{"compound": "Ru2WTi3 (110)", "space_group": "P4/mmm, tetragonal", "system": "slab thickness = 6.5 Å", "method": "r2SCAN meta-GGA", "mean distance to the nearest neighbour [Å]": 2.613, "distance between the film's outermost nuclei [Å]": 4.407, "shortest distance between two atoms [Å]": 2.531}
{"compound": "HgAg2GeSOTe2", "space_group": "P1, triclinic", "method": "DFT (PBEsol)", "formation energy [eV per atom]": -0.2}
{"compound": "Cd4SnSe5", "space_group": "I4/mmm", "method": "EV93", "density of states within about 0.2 eV of the Fermi level [states/eV per atom]": 0.124}
{"compound": "Hf2CBi", "space_group": "P63/mmc", "system": "(11-20) surface, 5.1 Å film", "method": "r2SCAN meta-GGA", "surface energy [J/m²]": 1.7}